r2SCAN+U+rVV10 run on InCoKCl6 (C2, No. 5) finished: me*[010] = 11 mₑ, me*[100] = 33 mₑ
r2SCAN+rVV10 run on Ba3As2O (Pbam) finished: me*[010] = 0.55 mₑ, c-axis electron effective mass = 0.93 mₑ, me*[100] = 2.5 mₑ
r2SCAN+rVV10 run on PaCoTe2 (P1, No. 1) finished: electron effective mass at 18° from [1−10] = 0.58 mₑ, electron effective mass at 6° from [110] = 1.9 mₑ, effective mass of electrons at an angle of 17° to the normal of the ab plane = 3.5 mₑ
r2SCAN+rVV10 run on Tl3RbBr8 (C2/m, No. 12) finished: me*[010] = 0.67 mₑ, electron effective mass at 18° from [101] = 1.9 mₑ, electron effective mass at 15° from [10−1] = 7.0 mₑ
r2SCAN+U run on K2Mn(OH)6 (R-3) finished: in-plane (ab) electron effective mass = 3.9 mₑ, c-axis electron effective mass = 5.2 mₑ
r2SCAN+U run on rutile FeF2 (P42/mnm) finished: in-plane (ab) electron effective mass = 0.56 mₑ, c-axis electron effective mass = 0.48 mₑ
r2SCAN run on PdLiNaF6 (P4_2nm, No. 102) finished: in-plane (ab) electron effective mass = 2.7 mₑ
r2SCAN run on TiTh2N4 (Cmce, No. 64) finished: me*[100] = 0.19 mₑ, c-axis electron effective mass = 0.21 mₑ, me*[010] = 9.7 mₑ